{"formula": "AuGeSiP₃", "sg": "No. 8", "xc": "hybrid DFT (HSE06)", "net magnetic moment μ [μB per atom]": 0.0}
{"formula": "Mg₂ZrN₂", "sg": "No. 164", "xc": "r2SCAN+rVV10", "net magnetic moment μ [μB per atom]": 0.0}
{"formula": "DyPt₂Si₂", "sg": "No. 129", "xc": "DFT (r2SCAN)", "remark": "4f moments left out", "net magnetic moment μ [μB per atom]": 0.0}
{"formula": "Sr2ScMoO6", "sg": "P21/c", "xc": "DFT (r2SCAN)", "net magnetic moment μ [μB per atom]": 0.1}
{"formula": "ZrFe₃Co₃Ga₆", "sg": "No. 2", "xc": "DFT (r2SCAN)", "remark": "the magnetic order is undecided", "net magnetic moment μ [μB per atom]": 0.0}
{"formula": "gadolinium hafnate (Gd₂Hf₂O₇)", "sg": "No. 227", "xc": "hybrid DFT (HSE06)", "net magnetic moment μ [μB per atom]": 0.0}
{"formula": "A15 chromium metal", "xc": "OFR2", "net magnetic moment μ [μB per atom]": 0.0}
{"formula": "β′-Mg₉Si₅", "xc": "r2SCANh", "net magnetic moment μ [μB per atom]": 0.0}
{"formula": "ordered Hg₀.₁₂₅Zn₁.₈₇₅TaN₃", "sg": "No. 1", "xc": "r2SCANh", "net magnetic moment μ [μB per atom]": 0.0}
{"formula": "Ba₂₄MoTe₁₅O₇₂", "sg": "No. 156", "xc": "DFT (r2SCAN)", "net magnetic moment μ [μB per atom]": 0.0}
{"formula": "ZrV2N", "sg": "P4/nmm", "xc": "DFT (r2SCAN)", "net magnetic moment μ [μB per atom]": 0.0}
{"formula": "TiHCl", "sg": "No. 166", "xc": "DFT (r2SCAN)", "net magnetic moment μ [μB per atom]": 0.0}
{"formula": "NiPt₃O₆", "sg": "No. 65", "xc": "r2SCAN+U+rVV10", "net magnetic moment μ [μB per atom]": 0.0}
{"formula": "Pd₃Te₂", "sg": "No. 155", "xc": "revTPSS", "net magnetic moment μ [μB per atom]": 0.0}
{"formula": "Lu₂GeO₅", "sg": "No. 15", "xc": "hybrid DFT (HSE06)", "net magnetic moment μ [μB per atom]": 0.0}
{"formula": "VW7Se16", "sg": "P-6m2", "xc": "r2SCAN+rVV10", "remark": "the magnetic order is undecided", "net magnetic moment μ [μB per atom]": 0.0}